First-principles data

| Formula | Symmetry | System | Method | Remark | Result |
|---|---|---|---|---|---|
| Ti2CN | I4_1/amd | Hf diffusing by the vacancy mechanism, ordered compound, not a random alloy, X_Ti–V_Ti pair (X = migrating atom) | PBEsol on r2SCAN geometries | the same calculation in r2SCAN missed its lab check | activation energy of diffusion at a fixed vacancy concentration 4.65 eV |
| interstitial fluorine in the asymmetric Σ75 52.2° grain boundary (3 -4 0)/(2 -11 10) of body-centred cubic molybdenum | - | site ranked 92 of 129 by stability with a machine-learned interatomic potential (1 = most stable), 0.67 solute atoms/nm² | r2SCAN meta-GGA | - | shortest F-Mo distance 2.07 Å; Bader charge of the F solute -0.82 e; Voronoi volume of the F solute 13.2 Å³ |
| near-interfacial oxygen vacancy in the GeO2/Ge(001) system | - | interface 1, depth 4.8 Å into a-GeO2, 2 germanium neighbors | HSE06 hybrid DFT | one site in one model; shallow levels aren't counted | stable charge across the gap of Ge 0.00 e |
| Al8Mo3 | C2/m | (C_{i} + V_{Al}) complex, Al(4i) vacancy, first neighbor Mo at 2.55 Å, β = 101° | PBEsol + defect scattering theory | not checked against measurements; only the initial slope, as a whole at.% may add far less; may not be converged with the cell's size | residual resistivity in the dilute limit (averaged over directions) 1750 μΩ cm per at.% |
| amorphous phase of In-Ga-Zn-O with 1:3:6 cation stoichiometry | - | Ga atom (neighbours O at 1.83, 1.85 and 1.92 Å; H at 1.58 Å; nearest metal Ga at 2.94 Å; 1.58 Å from the defect) at an O vacancy holding one H (charge -1; as H on metal; the missing O was bonded to 1 Ga and 3 Zn; nearest metals Ga at 1.8 Å, Zn at 2.0 Å, Zn at 2.0 Å, Zn at 2.6 Å and In at 3.3 Å) | LAK on r2SCAN geometries | such values missed their lab check; a learned potential made the glass; it may ionize in a larger cell; metals trap two of the electrons, and in HSE06 such forms are almost never as stable as charge +1 | quadrupole coupling C_Q of ⁷¹Ga 10.7 MHz; field-gradient asymmetry η 0.71 |
| ordered Hf0.5Zr0.5O2 | Pc | (C_{O} + La_{Zr}) complex, ordered alloy, lowest-energy configuration for each charge state | HSE06 hybrid DFT | its two charges lie on unlike sites or axes; not checked against measurements | transition level above valence band (0/-1) 3.27 eV; pressure coefficient of the transition level's height above the valence band (0/-1) 4 meV/GPa; pressure coefficient of the transition level's depth below the conduction band (0/-1) 7 meV/GPa |
| monolayer MoSe2 | - | etch step F2(g) → 2 F (together on 1 Se) (F2 breaking its F-F bond), lateral cell size: 1.51 nm² | HSE06-D3(BJ)//r2SCAN+rVV10 | not checked against measurements | reaction energy (from the separated reactants to the product) -1.93 eV |
| corundum (Al2O3) | - | Mg_{Al}, charge -1, C3 symmetry, atom: the defect's Mg, with 6 O as neighbours | r2SCAN meta-GGA | - | single-atom (Einstein) wavenumber (stiffest axis, with all other atoms held) 451 cm-1; single-atom (Einstein) wavenumber (middle axis, with all other atoms held) 450 cm-1; single-atom (Einstein) wavenumber (softest axis, with all other atoms held) 402 cm-1 |
| gas-phase reaction Ru(C2H5)Cp(CO)2 + Si(NH2)(OSiH3)3 → Ru(NH2)Cp(CO)2 + Si(OSiH3)3(CH2CH3) | - | second reactant: a molecular model of an amino group on oxide; surface modeled: silicon oxynitride | ωB97M-V//ωB97X-D3(BJ) | - | Eckart tunneling factor at the highest transition state (100 °C) 1; Eckart tunneling factor at the highest transition state (200 °C) 1; Eckart tunneling factor at the highest transition state (300 °C) 1; Eckart tunneling factor at the highest transition state (400 °C) 1 |
| ordered PbZr0.5Ti0.5O3 | R3m | Pt_{i} | HSE06 hybrid DFT | a lower state may be missing; a charge may not be stable; this method missed its lab check on levels | zero phonon line (electron capture at charge +3) 2.78 eV; relaxation energy (electron capture at charge +3) 0.60 eV; mean phonon energy (electron capture at charge +3) 44 meV; classical barrier to nonradiative capture (electron capture at charge +3) 2.00 eV; emission peak if radiative (electron capture at charge +3) 2.19 eV; emission width at 300 K (electron capture at charge +3) 0.46 eV |
| InGaZnO4 in the amorphous state | - | O atom (bonded to 1 Ga and 2 Zn; 1.65 Å from the defect) at interstitial H (charge +1; as a hydroxyl; nearest metals Zn at 2.6 Å, In at 2.6 Å, Ga at 2.6 Å, In at 2.7 Å and Zn at 2.8 Å) | r2SCAN meta-GGA | not checked against measurements; a learned potential made the glass; includes a lasting rearrangement of the glass; without the cell's charged background, about 0.2 eV higher per unit of positive charge; with the core hole its sign may differ | initial-state O 1s binding-energy shift (relative to its element's mean in the defect-free film) -0.42 eV; initial-state O 1s binding-energy shift (relative to the same atom without the defect) -0.08 eV |
| MoSi2 | I4/mmm | Ir_{i} | r2SCAN meta-GGA | not checked against measurements; may not be converged with the cell's size | solution energy (against bulk Ir) 4.37 eV |
| a shorted capacitor of polar (Pca21) ZrO2 (001) between Ti-ended TiN(111) electrodes | - | 8 cation planes thick, rock-salt TiN strained to fit the film, abrupt single-domain model, polarization counted from cubic fluorite, with 1/2 F added for each outermost cation at its top interface, at the bottom electrode | r2SCAN+rVV10 | this method missed its lab check; a band edge is near the Fermi level in r2SCAN+rVV10, so carriers may spill into the film; includes any change in the interface's bonding | effective screening length 0.055 Å |
| Si(100)-(2×1), with one OH and one H on each dimer, and every OH on the same side of the row | - | band of the N-C stretch of CH2 bonded to C and N (mixed with the C-C stretch of CH3 bonded to C; the lower in wavenumber of 2 such; one mode per cell) at the reacting site after the step O-H* + Hf(NEtMe)4 → O-Hf(NEtMe)3* + HNEtMe, 1.2 nm² cell | r2SCAN+rVV10 | not checked against measurements; the product may have lower forms | infrared intensity (per cell, field normal to the surface) 1.2 km/mol |
| SiCl2CH3(ads) → SiClCH3(ads) + Cl(ads) on Si-terminated Mo5Si3(110) | - | - | harmonic transition-state theory on r2SCAN+rVV10//rev-vdW-DF2 | the same calculation in rev-vdW-DF2 missed its lab check on barriers | log10 of the forward rate constant in s⁻¹ (200 °C) 9.7; log10 of the forward rate constant in s⁻¹ (300 °C) 10.3; log10 of the forward rate constant in s⁻¹ (400 °C) 10.7; log10 of the backward rate constant in s⁻¹ (300 °C, per site at unit coverages) 2.9 |
| amorphous Ga-Zn oxide (Ga:Zn = 1:1) | - | Zn atom (bonded to 3 O; to 4 O without the defect; 2.56 Å from the defect) at an O vacancy holding one H (charge -1; as H on metal; the missing O was bonded to 1 Ga and 3 Zn; nearest metals Ga at 1.8 Å, Zn at 2.6 Å, Zn at 2.6 Å, Zn at 2.7 Å and Ga at 2.8 Å) | r2SCAN meta-GGA | such values missed their lab check; a learned potential made the glass; metals trap two of the electrons; includes a lasting rearrangement of the glass; the sign means little, as η is near 1 | quadrupole coupling C_Q of ⁶⁷Zn 18.5 MHz; field-gradient asymmetry η 1 |
| elementary step RuCl2(CO)2* → RuCl2(CO)* + CO* on RuAl(110) with mixed Al/Ru termination | - | - | rev-vdW-DF2 | this method missed its lab check; an earlier saddle may be higher | activation barrier from the adsorbed reactant 0.32 eV |
| pristine (010) facet of Pnma NiSi (smallest lattice constant b) | - | surface Ni atom (bonded to 5 Si, and to Ti of the adsorbate; 0.1 Å below the adsorbate-free surface's top heavy atom) beside reacted TiBr4 (split into Br3Ti (on Ni and Si) and Br (on Si)), areal coverage of 0.89 per square nanometer | r2SCAN ΔSCF on r2SCAN+rVV10 geometries | its lab check passed, but had no case like this; the thin slab distorts; the surface is metastable, as it has a lower form; its calibration, in a metal, may not carry over; other products may be lower | core-level Ni 2p3/2 binding energy (from the Fermi level, calibrated to one measured line) 853.46 eV |
| the reaction AlH(Cp)* → Al(Cp)* + H* on Al-terminated D023-ZrAl3(110) | - | - | rev-vdW-DF2 | - | Al-H distance in the transition state (breaking bond) 2.50 Å; magnitude of the transition state's imaginary frequency (rigid slab) 108 cm-1; net Bader charge on the adsorbate in the transition state -0.67 e; zero-point correction to the forward barrier -0.02 eV |
| the reaction Ta(CH3)3Cl2* → Ta(CH2)(CH3)2Cl2* + H* on Si-terminated TaSi2(10-12) precovered with 7.9 Cl per nm² | - | 1.53 nm² cell | rev-vdW-DF2 | this method missed its lab check on clean surfaces' barriers; the surface itself rearranges; the layer rearranges into a lower form than its reference; counts from the reactant's rearranged layer; the top may be too high, as its layer is in a higher form than the reactant's; may include a further rebuilding of the surface | activation barrier from the adsorbed reactant 2.31 eV |
| zinc-blende InP | F-43m | Au_{i}, net charge +1 per defect, number density 1 x 10^20/cm^3, scattering by free charge carriers excluded | r2SCAN + T-matrix and Boltzmann transport | this method missed its lab check on dopants that give free carriers; the defect's scattering is probably a little low | reduction of the lattice thermal conductivity at 300 K 76 %; added thermal resistivity at 300 K 49 m K/kW |
| NiAl | Pm-3m | Sn diffusing by the vacancy mechanism, initial configuration Sn on Ni site plus V(Ni), ground-state pair has Sn shifted to the Al site | PBEsol on r2SCAN geometries | not checked against measurements; the host rearranges differently round the pair and the lone vacancy | solute-vacancy binding energy (positive if they attract) 0.63 eV |
| single Pt adatom on θ-TaN(0001), with a full layer of NH in the places of the next N | - | - | transition-state theory on RPBE | the same calculation in r2SCAN+rVV10 missed its lab check on barriers; an idealized termination; the prefactor is assumed, and may be tenfold off | rate per path of hopping in the easiest direction (25 °C) 6e+06 s⁻¹; rate per path of hopping in the easiest direction (100 °C) 1.2e+08 s⁻¹; rate per path of hopping in the easiest direction (250 °C) 4.1e+09 s⁻¹; rate per path of hopping in the easiest direction (400 °C) 3e+10 s⁻¹ |
| gaseous WCl5(NHMe2) | - | name: pentachloro(dimethylamine)tungsten | G0W0@ωB97X-D3(BJ)//ωB97X-D3(BJ) | not checked against measurements | binding energy of occupied level 7 (counted from the highest, with levels of like energy grouped) 12.5 eV; binding energy of occupied level 8 (counted from the highest, with levels of like energy grouped) 12.5 eV; binding energy of occupied level 9 (counted from the highest, with levels of like energy grouped) 12.8 eV; binding energy of occupied level 10 (counted from the highest, with levels of like energy grouped) 12.9 eV; binding energy of occupied level 11 (counted from the highest, with levels of like energy grouped) 13.2 eV; binding energy of occupied level 12 (counted from the highest, with levels of like energy grouped) 13.5 eV |
| 2H-MoS2 (P63/mmc) substitutionally doped with chlorine to 3.7×10²⁰ cm⁻³ (1% of the sulfur sites) | - | bulk layered, fixed cell of the undoped crystal (r2SCAN+rVV10), periodic neutral dopants, mirror-only m site, SOC excluded | r2SCAN on r2SCAN+rVV10 geometries | not checked against measurements; another form is close in energy, and other methods may prefer it | share of the conduction band edge on Cl 1.6 %; spin splitting of the conduction band edge (minority minus majority) -0.005 eV |
| O vacancy with 2 N in place of 2 O beside it near the interface of Al2O3 on As-terminated In0.5Ga0.5As(001) | - | 1.0 Å inside the amorphous Al2O3 layer from interface 1, the top As-terminated (001) In0.5Ga0.5As face | HSE06 hybrid DFT | one site in one model; one charge is only metastable; includes a wider rearrangement of the stack; its depth differs with its charge; this method missed its lab check | transition level above valence band of In0.5Ga0.5As (0/-1) 2.26 eV |
| short-circuited Au(001)/PbTiO3(001)/Au(001) capacitor with a tetragonal P4mm film | - | TiO2-terminated film of 17 cation planes between fcc Au electrodes strained to fit it, abrupt single-domain | r2SCAN+rVV10 | not checked against measurements; the electrode is strained by up to 5.7%; sensitive to the k-mesh; a band edge is near the Fermi level in r2SCAN+rVV10, so carriers may spill into the film | out-of-plane electric field in the film (negative if it opposes the polarization) -2.8 MV/cm |
| stibnite Sb2S3 | - | B_{Sb}, Wyckoff position 4c, coordinated by 6 S at an average distance of 2.84 Å | HSE06 hybrid DFT | a lower state may be missing | transition level above valence band (0/-2) 1.42 eV; transition level below conduction band (0/-2) 0.42 eV |
| (101) surface of α-cristobalite SiO2 bearing 2.4 trimethylsiloxy and 2.4 OH groups per square nanometer | - | C atom (in a molecule with no bond to the surface; bonded to H and 2 N; C-N 1.32 to 1.35 Å) of intact adsorbed 1,2,4-triazole, areal coverage of 0.61 per square nanometer | PBEsol ΔSCF on r2SCAN+rVV10 geometries | not checked against measurements; one of several forms of this termination | core-level C 1s binding-energy shift (relative to C bonded to H and 2 N in gaseous triazole, 1.32 and 1.36 Å from its heavy neighbours) -0.95 eV |
| gas-phase protonolysis TS for SiCl(CH3)3 + PH3 → CH3SiCl(CH3)PH2 + CH4 | - | singlet PES | ωB97X-D3(BJ) | - | magnitude of the imaginary frequency 914 cm-1; Si-H distance (additional bond between the two reactants) 1.68 Å; Si-H Mayer bond order (additional bond between the two reactants) 0.25; total Hirshfeld charge on the first reactant's atoms 0.12 e |
| a-SiO2 (1 OH per 6 Si, Si36O75H6 supercell) | - | reaction Si-O + HBr → Si-Br + H-O of one molecule with one Si-O bond, at one typical 1.61 Å bond of the attacked SiO4 unit, leaving O shared by 2 Si with a bond angle of 170°, product-state values | r2SCAN+rVV10 | the glass is a bond-switching model; the attacked bond doesn't fully break | distance from the attacked Si to the leaving O 2.02 Å; distance from the attacked Si to the molecule's Br 2.31 Å; distance from the molecule's Br to the transferred H 3.74 Å; distance from the leaving O to the transferred H 1.00 Å |
| aqueous conversion of [Co(C7H3NO4)(H2O)3] (distorted octahedral, quartet, ligand bound by 2 carboxyl O and 1 ring N) to [Co(C7H3NO4)(H2O)2] (trigonal bipyramidal, quartet, ligand bound by 2 carboxyl O and 1 ring N) | - | balanced by liquid water; ligand, in any protonation state: dipicolinate | LC-ωPBE-D3(BJ)/SMD//B3LYP-D4 with no outer waters | not checked against measurements | standard Gibbs energy change at 25 °C 10.2 kJ/mol |